Simulation summary

tetragonal Cu2AgSbSe4 [I-42m, No. 121], Mg_Ag, 1/4 substitution by hybrid DFT (HSE06) → electronic density of states near the Fermi level (within about 0.4 eV) 0.164 states/eV per atom
monoclinic SnPd2Pt2 (110) [C2/m, No. 12], slab thickness = 10.2 Å by TM → workfunction 4.86 eV
monoclinic GaZr2SeS3 [C2/m, No. 12] by DFT (r2SCAN) → electronic density of states near the Fermi level (within about 0.4 eV) 0.316 states/eV per atom
monoclinic NiPd2Te4 (010) [C2/m, No. 12], slab thickness = 10.2 Å by DFT (r2SCAN) → γ_surf 0.50 J/m^2
triclinic CsHSe [P-1, No. 2], H_i^{×}, simulation box of 36 atoms by TASK → total spin moment ms of the cell 1 μB, max. atomic spin moment ms 0.420 μB
TiCoSi [P-62m], Au substituting for Si (next to 6 Co and 3 Ti), 16.7% Au by OFR2 (remark: doubtful: the average over energy may be far from the value at the Fermi level itself, and can even change the other way) → electronic density of states near the Fermi level (within about 0.4 eV) 0.747 states/eV per atom
YCu4Al2 [I4/mmm] by mBEEF → electronic density of states near the Fermi level (within about 0.4 eV) 0.348 states/eV per atom
cubic RhMoTaTi [F-43m, No. 216], Fe_Mo, 1/8 substitution by DFT (r2SCAN) (remark: doubtful) → total spin moment ms of the cell 1.963 μB, max. atomic spin moment ms 2.168 μB